Computed values

Task: estimate the PBEsol+D3 result for the (001) surface of orthorhombic stannic oxide (SnO₂) [No. 62] (11.3 Å thick film).
Answer: electron affinity (EA) 6.52 eV
Experimentally, SnO2 (phase not stated) has an electron affinity of 4.3 eV (conduction band minimum relative to vacuum).

Task: estimate the MACE-MPA-0 (machine-learned potential) result for a neutral zinc-on-yttrium antisite defect in tetragonal yttrium cobalt zinc germanide Y₂Co₃ZnGe₄ [No. 115] (30-atom supercell, elemental reference states).
Answer: formation enthalpy 3.52 eV